First-principles data

| compound | symmetry | method | volume [A^3/atom] |
|---|---|---|---|
| Hg3STe2 | Imm2 | MS1 | 31.7 |
| Zn2SbTe | P-6m2, no. 187 | hybrid DFT (HSE06) | 23.3 |